{"compound": "Pt(cod) adsorbed on Pt(111)", "system": "cod: 1,5-cyclooctadiene", "method": "rev-vdW-DF2", "shortest bond from adsorbate Pt to surface Pt [Å]": 2.58, "longest platinum-carbon bond length in the adsorbate [Å]": 2.20, "maximum C-C bond length within the adsorbate [Å]": 1.55}